Computed values

According to r2SCAN, Si7C [Amm2] has a mean density of states in a window of roughly ±0.2 eV centred on EF of 0.055 states/eV per atom.
According to SevenNet-0+D3(BJ) (machine-learned potential), orthorhombic Ta2LiCsO6 [Pmm2] (remark: doubtful: it relaxed to a cell whose proportions differ from the given one's by over 8%) has a K0 of 32 GPa.
According to r2SCAN, orthorhombic In5P2Sb3 [Imm2] has a lattice parameter a of 4.455 angstrom, a lattice constant b of 22.23 angstrom, a lattice parameter c of 6.280 angstrom, a density of 5.348 g/cc, a ⟨dNN⟩ of 2.649 angstrom and a shortest P–X distance (X in the first shell) of 2.560 angstrom.
At the RPBE level, monoclinic NbLi6AsO8 [P2] shows a me* of 1.50 m_e.
According to r2SCAN, trigonal ZnMgO2 [P-3m1] (uniaxial [11-20] strain of -1.2%) has a me* of 0.35 m_e.
According to mBJ, monoclinic CrCuO2 [C2/m] (under biaxial strain of -1% in the (001) plane) has a net magnetic moment μ of 0.00 μB/atom.
At the PBE+D3(BJ) level, orthorhombic AlB5N6 [Amm2] (pressurized to 3 GPa) shows a d_max from N to its first coordination shell of 1.536 angstrom and a dilatation ΔV/V of -7.087 %.
According to PBEsol, tetragonal Sn2FeNiSm [I-4m2] (pressurized to 2 GPa) has a lattice parameter a of 4.324 angstrom, a lattice parameter c of 10.59 angstrom, a density of 8.424 g/cc, a ⟨dNN⟩ of 2.664 angstrom, a shortest Sn–X distance (X in the first shell) of 2.487 angstrom and a d_max from Sn to its first coordination shell of 2.487 angstrom.
At the PBEsol level, monoclinic Al2InAsP2 [Cm] shows a heat of formation of -0.42 eV per atom.
At the PBE+rVV10L level, trigonal Mo2S2SeTe [P3m1] shows a me* of 0.66 m_e.
According to r2SCAN, tetragonal AlYN2 [P4/mmm] has a heat of formation of -1.19 eV per atom.
At the PBEsol level, cubic AsTe [Fm-3m] (under biaxial strain of +1% in the (111) plane) shows an elastic strain energy of 0.532 meV atom⁻¹ and a ⟨σ∥⟩ (tension positive) of 0.543 GPa.
According to PBEsol, rhombohedral ZnCdLi6 [R-3m] (under biaxial strain of -3.6% in the (0001) plane) has a strain perpendicular to the (0001) plane of 2.166 %.
According to PBE, monoclinic Cu2H2OS [Pm] (remark: doubtful) has a mean atomic volume of 11.7 Å^3/atom.
At the PBE+D3(BJ) level, trigonal Sn2TiS5Se [P3m1] (uniaxial [0001] strain of +1.5%) shows a mean atomic volume of 21.8 Å^3/atom.
According to BLYP, tetragonal Bi2Co2TiZr [P-4m2] (keeping the ZrTiCo2Sb2 lattice) has a computed smallest direct gap of 0.979 eV.
According to r2SCAN, monoclinic W2HfSi6 [C2/m] has a heat of formation of -0.30 eV per atom.
At the mBJ level, trigonal InBN2 [P3m1] shows a me* of 0.26 m_e.
According to MACE-MPA-0+D3(BJ) (machine-learned potential), AgInPt3O8 [R3m] (remark: without LO-TO splitting) has a maximum zone-center phonon frequency (no LO-TO splitting) of 559 1/cm.
According to PBE+D3(BJ)-ATM, rock-salt TiN [Fm-3m] (under biaxial strain of +1.5% in the (001) plane) has a mean density of states in a window of roughly ±0.2 eV centred on EF of 0.427 states/eV per atom, an average vF of 6.961 10⁵ m/s, an elastic strain energy of 8.491 meV atom⁻¹ and a ⟨σ∥⟩ (tension positive) of 9.513 GPa.
At the PBEsol level, Sc2GeSi [Amm2] shows a d_max from Sc to its first coordination shell of 2.982 angstrom.
At the GLLB-SC level, trigonal GaInSe2 [P3m1] (under biaxial strain of +0.75% in the (0001) plane) shows a directional harmonic mean hole mass ⟨1/mh*⟩⁻¹ of 0.271 m_e.
According to GFN1-xTB (tight binding), trigonal AlGa3As4 [P3m1] (under biaxial strain of +1.5% in the (0001) plane) has a mean atomic volume of 24.0 Å^3/atom.
At the PBE+D3(BJ) level, hexagonal TaSTe [P-6m2] shows a heat of formation of -0.71 eV per atom.